First-principles data

Q: What does PBEsol ΔSCF on r²SCAN+rVV10 geometries give for a surface Zn atom (bonded to 3 O, and to F of the adsorbate; level with the adsorbate-free surface's top heavy atom; Zn-O 1.93 to 2.08 Å, Zn-adsorbate F 1.94 Å) beside reacted HF (split into F (on Zn) and H (on O)) on bare wurtzite ZnO(10-10) (coverage 0.75 per nm²) (remark: its lab check passed, but had no case like this; other products may be lower)?
A: The XPS chemical shift of Zn 2p3/2 from the substrate component is 0.73 eV.